Simulation summary

At the transition-state theory on HSE06-D3(BJ)//r2SCAN+rVV10 with a ωB97M-V cluster correction level, the etch step (*Ge)3GeH + HCl(g) → (*Ge)2GeHCl + *GeH (HCl breaking the Ge-Ge back bond) on Ge(111) with a single hydrogen atom chemisorbed on each first-layer germanium atom (1.25 nm² supercell) (remark: r2SCAN+rVV10 missed its lab check on barriers) shows a log₁₀ of the barrier-crossing rate (s⁻¹ per free site) from the gas phase at 25 °C and 1 Torr of -27.8, a log₁₀ of the barrier-crossing rate (s⁻¹ per free site) from the gas phase at 250 °C and 1 Torr of -14.5, a log₁₀ of the barrier-crossing rate (s⁻¹ per free site) from the gas phase at 600 °C and 1 Torr of -7.3 and a decadic logarithm of the barrier-crossing rate constant in s⁻¹ from the adsorbed state at 25 °C of -21.0.

According to r2SCAN+rVV10, Sc-doped polar orthorhombic Hf₀.₅Zr₀.₅O₂ (Pca2₁) with Sc on 6.25% of cation sites and charge-compensating vacancies on 1.56% of O sites (-3% biaxially strained (111) film, disorder represented by a single Hf₁₅Zr₁₅Sc₂O₆₃ SQS, concerted polarization flip, polar and spacer layers exchanging roles) (remark: this method missed its lab check; real films switch at far lower fields) has a forward intrinsic coercive field (maximum-slope estimate from the switching path) of 9.9 MV/cm and an intrinsic coercive field from the maximum slope of the switching path, backward of 8.0 MV/cm.

At the r2SCAN-D4/SMD//B3LYP-D4 level, Si–N bond cleavage by aqueous OH⁻ in the silicon nitride cluster model Si(NH₂)₃-NHSi(NH₂)₃ (3 added explicit waters, c(etchant) = 1 mol/L, along the associative path) (remark: this method missed its lab check) shows a Gibbs energy of the fourth transition state relative to the separated reactants (Si-N breaks and 2 H transfers, 25 °C) of 51.5 kJ/mol and a ΔG_PC relative to isolated reactants (T = 25 °C) of -27.8 kJ/mol.

According to optB88-vdW//rev-vdW-DF2, the reaction CH3OH* → CH2OH* + H* on Ru/Si-terminated CsCl-type RuSi(110) (remark: the same calculation in rev-vdW-DF2 missed its lab check) has a forward activation barrier from the adsorbed reactant of 1.22 eV and an E_a,app (from the gas-phase reactant) of 0.61 eV.